CsAgTeCl6 (space group P312, No. 149)
functional: LDA
remark: doubtful
electron effective mass m*: 1.41 m_e

Cd2Zn5S5Se2 (space group R3m)
functional: PET-OMat-S (machine-learned potential)
Hill shear modulus: 25.92 GPa
polycrystalline Young's modulus (Hill): 67.85 GPa
stiffness matrix element C11: 98.02 GPa
stiffness matrix element C12: 39.78 GPa
stiffness matrix element C13: 35.79 GPa
stiffness matrix element C33: 113.4 GPa

ScCu9In2 (space group C2/m, No. 12), neutral antisite copper on the indium sublattice, 36-atom cell
functional: r2SCAN+D3(BJ)
density of electronic states g(E) within roughly 0.4 eV on either side of the Fermi level: 0.452 states/eV per atom

ordered InCl0.25I0.75 (space group Cmmm, No. 65), bromine-for-chlorine substitution, 1 in 4
functional: r²SCAN
calculated largest eigenvalue gap in the neighborhood of the Fermi level: 1.248 eV
calculated E_LUMO − E_HOMO: 1.248 eV

NbCoB2(010) (space group Pnma, No. 62), 4.7 Å film
functional: LDA
remark: doubtful: it includes the strain energy of another functional's geometry
surface energy: 3.9 J m⁻²

Ca3CoRhO6 (space group R-3c, No. 167), indium-for-rhodium substitution, 1 in 4
functional: r²SCAN
remark: doubtful: the run may have ended in a false, metastable or unconverged electronic or spin state
density of electronic states g(E) within roughly 0.4 eV on either side of the Fermi level: 0.368 states/eV per atom
spin polarization ratio near the Fermi energy: -75.41 %

wurtzite indium mononitride, cobalt-for-indium substitution, 1 in 18
functional: PBEsol
total magnetization of the cell: 4.075 μ_B
largest on-site spin moment: 2.624 μ_B

Ti6Ir7Al16 (space group Fm-3m, No. 225)
functional: AM05
density of electronic states g(E) within roughly 0.4 eV on either side of the Fermi level: 0.559 states/eV per atom

CoSe2 (cobalt diselenide) (space group C2/m, No. 12), (100) face, 8.8 Å film
functional: HSE06
density of electronic states g(E) within roughly 0.2 eV on either side of the Fermi level: 0.467 states/eV per atom

FrK2F3 (space group P-3m1, No. 164)
functional: PBEsol+SOC
calculated largest eigenvalue gap in the neighborhood of the Fermi level: 4.946 eV
calculated E_LUMO − E_HOMO: 4.946 eV

Ni6Zn2C (space group P4/mmm, No. 123), neutral nickel monovacancy (12-fold site), 36-atom cell, from the pure elements
functional: HSE06
remark: doubtful: it includes the strain energy of another functional's geometry
formation energy E_f: 1.3 eV

HfZrCSb (space group P-3m1, No. 164), neutral interstitial carbon, 32-atom cell, from the pure elements
functional: r²SCAN
formation energy E_f: 2.0 eV